Computed values

| Formula | Symmetry | Functional | Remark | Highest optical phonon frequency at Γ [cm^-1] |
|---|---|---|---|---|
| LiZrRhSi | No. 216 | HSEsol | without LO-TO splitting | 439 |
| Ca2Pt2Pd2P3 | I-4m2 | PET-MAD-S 1.6 (machine-learned potential) | without LO-TO splitting | 387 |